DFT results

1. ordered W0.8Mo0.2 (100) (space group I4/m), thickness t = 7.0 Å: PBEsol surface energy σ 3.96 J m⁻²
2. BaAg2InSe4 (100) (space group I-42m), thickness t = 3.6 Å: PET-MAD-S 1.6 (machine-learned potential) surface energy σ 0.37 J m⁻²
3. Pt5Ge (110) (space group C2/m), thickness t = 8.9 Å: PBEsol surface energy σ 1.66 J m⁻²
4. ordered Ba0.5Sr0.5Ge (010) (space group Pmc21), thickness t = 12.5 Å: HSE06 (remark: doubtful: it includes the strain energy of another functional's geometry) surface energy σ 0.69 J m⁻²
5. IrRhZnSi (110) (space group F-43m), thickness t = 4.2 Å: BEEF-vdW (remark: doubtful: it includes the strain energy of another functional's geometry) surface energy σ 1.39 J m⁻²
6. Ag2Cu4Al (11-20) (space group R3m), thickness t = 4.1 Å: PET-OMat-S (machine-learned potential) surface energy σ 1.19 J m⁻²
7. Rb2AgVSe4 (100) (space group Fddd), thickness t = 5.9 Å: SevenNet-0 (machine-learned potential) surface energy σ 0.55 J m⁻²
8. wolframite-type InVO4 (001) (space group P2/c), thickness t = 9.8 Å: rSCAN (remark: doubtful: it includes the strain energy of another functional's geometry) surface energy σ 1.07 J m⁻²